{"compound": "SiO2 on pseudomorphic Si0.75Ge0.25(110) with the in-plane lattice constant of Si", "system": "Si dangling bond (backed by three Si, a centre of the Pb family) with Sb in place of the Si near the interface, at a depth of 0.8 Å in the Si0.75Ge0.25 from interface 2", "method": "HSE06", "remark": "one site in one model", "net spin magnetic moment in charge state 0 [μ_B]": 0.00, "distance from the Sb atom to its nearest bonded neighbor, Si, in the 0 charge state [angstrom]": 2.556, "partial charge of the antimony atom from intrinsic atomic orbitals, charge state 0 [e]": 0.07}
{"compound": "an Al vacancy near the interface of Al2O3 on Al0.25Ga0.75N(0001)", "system": "6.0 Å into the Al0.25Ga0.75N from interface 1, the Ga face, (0001), of Al0.25Ga0.75N against Al2O3, at a site bonded to 4 N", "method": "HSE06", "remark": "one site in one model; the defect moves or rebonds away from this site", "net spin magnetic moment in charge state +3 [μ_B]": 0.00, "d_min(N–N) across the vacancy, q = +3 [angstrom]": 1.27}
{"compound": "interstitial H near the interfaces of HfO2 on an interfacial SiO2 layer on Si(001)", "system": "2.0 Å into amorphous HfO2 from interface 3 (the second SiO2/HfO2 interface), bonded to 1 O at charge +1 and to 2 Hf at charge -1", "method": "HSE06", "remark": "one site in one model; its depth differs with its charge", "net spin magnetic moment in charge state -1 [μ_B]": 0.00, "distance from the H atom to its nearest bonded neighbor, Hf, in the -1 charge state [angstrom]": 1.979, "partial charge of the hydrogen atom from intrinsic atomic orbitals, charge state -1 [e]": -0.35}
{"compound": "interstitial oxygen near the interface between amorphous Al2O3 and the underlying amorphous InGaZnO4", "system": "position 6.0 Å into a-InGaZnO4 from interface 2, 2 O nearest neighbours at charge +2, 1 Ga + 3 In + 1 Zn nearest neighbours at charge -2", "method": "HSE06", "remark": "one site in one model", "net spin magnetic moment in charge state +1 [μ_B]": 1, "minimum bond length at the O atom (O–O bond), charge state +1 [angstrom]": 1.313, "partial charge of the oxygen atom from intrinsic atomic orbitals, charge state +1 [e]": -0.22, "largest atomic Hirshfeld spin population, on O, charge state +1 [μ_B]": 0.58}